DFT results

Calculations on one impact of a neutral 50 eV Ar atom on HfO2(-111) (monoclinic, fluorinated, 18.3 F/nm²) (incident along the normal, aimed at a point 0.1 Å from the middle of the widest gap between the top atoms, on a line that passes 1.73 Å from F 1.0 Å above the top and 1.85 Å from F 0.3 Å above the top, slab at 0 K, at the moment of the greatest force on the projectile) with DFT-r2SCAN (remark: not checked against measurements; one trajectory, not a mean) yield an E_pot − E_pot(slab at rest, projectile at ∞) of 36.28 eV.